Compound	Symmetry	Case	Functional	Remark	Result
Ni3In	I4/mmm	-	DFT-r2SCAN	-	density of states within about 0.2 eV of the Fermi level 1.351 states/eV per atom; mean Fermi velocity 1.886 10⁵ m/s; shear modulus (Hill average) 54.18 GPa; Young's modulus (Hill average) 147.3 GPa; elastic constant C11 227.4 GPa; elastic constant C12 132.0 GPa
CrCo3	I4/mmm	+1% biaxial strain in the (001) plane, other dimensions held	DFT-PBEsol	doubtful	density of states within about 0.2 eV of the Fermi level 1.242 states/eV per atom; mean Fermi velocity 2.488 10⁵ m/s; spin polarisation near the Fermi level -31.66 %; largest spin moment on one atom 1.037 μB; energy relative to the unstrained cell 3.225 meV/atom; mean in-plane stress, positive in tension 4.965 GPa
Ti4CrN4	I4/m	+1.2% (001) biaxial strain	DFT-r2SCAN	-	density of states within about 0.2 eV of the Fermi level 0.497 states/eV per atom; spin polarisation near the Fermi level -16.09 %; largest spin moment on one atom 2.267 μB; energy relative to the unstrained cell 3.698 meV/atom; mean in-plane stress, positive in tension 3.705 GPa
RuZn	P4/mmm	with the lattice vectors of FeZn	MS-PBEl	-	density of states within about 0.2 eV of the Fermi level 1.164 states/eV per atom; mean Fermi velocity 4.451 10⁵ m/s